Simulation summary

compound & symmetry & functional & total magnetic moment per atom [μB per atom] \\
\hline
tetragonal Ti12Zn3Ga & P4/mmm, #123 & DFT-r2SCAN & 0.00 \\
orthorhombic BaCuTiS3 & Cmcm, #63 & DFT-r2SCAN & 0.17 \\
tetragonal Y2ZrZn & P4/mmm, #123 & DFT-r2SCAN & 0.00 \\
monoclinic CsScCrCl6 & C2, #5 & r2SCAN+U+rVV10 & 0.44 \\